First-principles data

r²SCAN predicts that Ag3Cl2F6Re (C2/m) has a hole effective mass along a of 2.2 m_e and a hole effective mass along the b axis of 2.9 m_e. r²SCAN gives Ge3O25P6Si2 (P-31c) a mh* (ab plane) of 13 m_e and an effective mass of holes in the c direction of 3.1 m_e. r2SCAN+U+rVV10 gives W4PCl11 (P1) an effective hole mass 2° away from the [1−10] direction of 3.7 m_e and a hole effective mass at 6° from the c axis of 13 m_e. r2SCAN+rVV10 predicts that CdS4SiTl2 (I-42m) has a mh* (ab plane) of 0.60 m_e and an effective mass of holes in the c direction of 3.6 m_e. r²SCAN predicts that LiHoW2O8 (P2/c) has a hole effective mass along the b axis of 2.4 m_e, an effective hole mass 11° away from the [10−1] direction of 3.0 m_e and a mh at 31° to the (100) plane normal of 8.8 m_e. r2SCAN+rVV10 gives C11H14O3S2 (P2_1) a hole effective mass along a of 2.0 m_e and a hole effective mass along the b axis of 4.7 m_e. r2SCAN+rVV10 gives At4LiSb (C2/m) a hole effective mass along the b axis of 0.62 m_e, an effective hole mass 5° away from the [10−1] direction of 0.63 m_e and a hole eff. mass (24° from ab-plane normal) of 1.3 m_e. r2SCAN+rVV10 predicts that AlHSe (Pnnm) has a hole effective mass along the b axis of 1.0 m_e, an effective mass of holes in the c direction of 1.6 m_e and a hole effective mass along a of 1.7 m_e.